At the r2SCAN on HSE06 geometries level, Cd on Ga's site next to Mg on Ga's site in wurtzite GaN (space group P63mc) (charge 0, spin 1, about Cs symmetry) shows a net spin on all the Cd atoms of 0.07 electrons, a net spin on all the Ga atoms of -0.05 electrons, a net spin on all the Mg atoms of 0.00 electrons and a net spin on all the N atoms of 1.98 electrons.